Simulation summary

According to DFT (PBE), α-Ta5Si3 has a density of electronic states g(E) within roughly 0.4 eV on either side of the Fermi level of 0.358 states/eV per atom.

At the DFT (PBEsol) level, a N atom occupying an O lattice site (N(O)) (site 5 of 6) in WV3O8 in Pmm2, orthorhombic (12.5% N) (remark: doubtful: it relaxed to a cell whose proportions differ from the given one's by over 8%) shows a density of electronic states g(E) within roughly 0.4 eV on either side of the Fermi level of 0.478 states/eV per atom, a spin polarization around the Fermi energy of 10.84 %, a net spin magnetic moment per cell of 1.182 μB and a largest atomic spin magnetic moment of 0.788 μB.

According to DFT (PBE), a neutral H interstitial in PtCuAl4 in P4/mmm (24-atom cell) has a density of electronic states g(E) within roughly 0.4 eV on either side of the Fermi level of 0.319 states/eV per atom.

According to rVV10, MnFeNi in P3m1, trigonal has a density of electronic states g(E) within roughly 0.4 eV on either side of the Fermi level of 1.383 states/eV per atom.